DFT results

Compound, Symmetry, Case, Method, Remark, Result
HfO2, Pca21, "interstitial H, charge 0, spin 1/2, about C1 symmetry, nucleus: Hf with 7 O at 2.04 to 2.32 Å and 1 H at 2.30 Å, 2.3 Å from the atom with the most spin", HSE, "hardly checked against measurements for such a metal; this charge is never the stable one; the electron may be partly the host's own; the orbital term is left out, and may be large; the isotropic part lacks core polarization", principal component of A(¹⁷⁷Hf) with the smallest absolute value -4.31 MHz; intermediate-magnitude principal value of the ¹⁷⁷Hf hyperfine tensor -11.1 MHz; ¹⁷⁷Hf principal hyperfine coupling constant (largest in magnitude) -12.3 MHz
gaseous SiEtCl3⁻, -, "doublet, anion of: trichloro(ethyl)silane", ωB97X-D3(BJ), -, zero-point vibrational energy (ZPVE) 1.908 eV
zinc-blende InP, F-43m, "Fe on In's site, charge -1, 4 unpaired electrons", r2SCAN + T-matrix, not checked against measurements; the defect's scattering is probably a little low; a weak resonance can come from the cell's size; leaves out scattering by the defect's spin or reorientation, resonance frequency for phonon scattering 2.9 THz
bare Ru(0001), -, "Mo atom (bonded to 4 N, and to 3 Ru of the surface) of intact adsorbed Mo(NMe2)4, coverage 0.99 per nm²", RPBE ΔSCF on r2SCAN+rVV10 geometries, not checked against measurements; less sure for a transition metal in a compound, "core-level Mo 3d5/2 binding-energy shift (relative to Mo bonded to 4 N in gaseous Mo(NMe2)4, after adding the adsorbate-free surface's work function) 0.26 eV"
bixbyite diindium trioxide, Ia3̄, "Te atom occupying an O lattice site, charge +2, atom: In with 4 O at 2.05 to 2.17 Å and 1 Te at 2.60 Å, 2.6 Å from the defect", HSE06 ΔSCF on r2SCAN geometries, "such values missed their lab check, which had only other elements", In 3d BE shift referenced to the same crystallographic site in the pristine host 1.04 eV; ΔE_B(In 3d) relative to the perfect-crystal In site average 1.06 eV
[TiO(C₃H₂O₄)(H₂O)₃](aq), -, "distorted octahedral, singlet, ligand bound by 2 carboxyl O; ligand, in any protonation state: malonate", B3LYP-D4/C-PCM with no outer waters, -, Ti–O coordination distance for the bound carboxyl group 1.963 angstrom; Ti–O distance (terminal oxo) 1.635 angstrom; r_min(Ti–O_water) 2.127 angstrom; d_max(Ti–OH2) 2.538 angstrom
gaseous SbH2(NEtMe), -, name: (ethylmethylamido)dihydridoantimony, ωB97X-D3(BJ), -, zero-point vibrational energy (ZPVE) 3.405 eV
process HF + GeH₂(OH)(GeH₃) → H₂ + GeHF(OH)(GeH₃) in the aqueous phase, -, "un-ionized molecules at 1 M in pure water, without explicit solvation", PBE0-D3(BJ)/SMD//B3LYP-D4, checked against only a few measurements; the continuum hydrates HF too weakly, reaction Gibbs energy Δ_rG at 25 °C -44.2 kJ/mol
rhombohedral InGaZnO₄ (R3m) with Y substituting for 25% of the Zn (3.1×10²¹ dopants per cm³), -, "non-SOC calculation, crystal with distinct Ga and Zn layers, ordered array of charge-neutral dopants, undoped lattice constants from r2SCAN", HSE06 on r2SCAN geometries, not checked against measurements, "dopant scattering strength for electrons 2.69 eV from the band edge at scattering vector 1.12 Å⁻¹, as rms matrix element times cell volume 33 eV Å³"
amorphous In-Zn oxide (In:Zn = 1:3), -, "O atom (neighbours Zn at 1.92 Å (which has 3 O), Zn at 1.98 Å (4 O), In at 2.15 Å (6 O); 2.23 Å from the defect) at an O vacancy holding one H (charge -1; as H on metal; the missing O was bonded to 1 In and 3 Zn; nearest metals Zn at 1.5 Å, Zn at 1.7 Å, Zn at 1.8 Å, Zn at 2.6 Å and Zn at 2.9 Å)", r²SCAN, "not checked against measurements; a learned potential made the glass; metals trap two of the electrons, and in HSE06 such forms are almost never as stable as charge +1; without the cell's charged background, about 0.2 eV higher per unit of positive charge; with the core hole its sign may differ", "O 1s binding energy shift without final-state effects, relative to the O average in the defect-free film -0.47 eV; initial-state chemical shift of the O 1s XPS binding energy from the same atom's defect-free value -1.08 eV"
bare rutile SnO2(110), -, "reaction SiMe3(NMe2) → SiMe3* + NMe2* (dissociative adsorption), A = 1.29 nm² per surface cell", r2SCAN+rVV10, not checked against measurements; sensitive to the slab's thickness, E_ads before reaction (negative = bound) -1.82 eV
Nb_Si defect 0.6 Å beneath the Co/Si-terminated (100) surface of CoSi, -, -, RPBE on rescaled rev-vdW-DF2 geometries, the same calculation in rev-vdW-DF2 missed its lab check on pure metals, energy change on moving the impurity to this site from an equivalent site 4.4 Å below the surface -0.50 eV